Calculated properties

La3SmN4 [Pm-3m] by HSE06 (remark: doubtful: the cell and its end members may not have kept one structure) => enthalpy of mixing ΔH_mix from the Fm-3m end members SmN and LaN 104.5 meV/atom
lanthanum samarium nitride (LaSmN₂) [P4/mmm] by HSE06 (remark: doubtful: the cells may be in different spin or electronic states, so their differences needn't come from the stated change) => enthalpy of mixing ΔH_mix from the Fm-3m end members SmN and LaN 12.79 meV/atom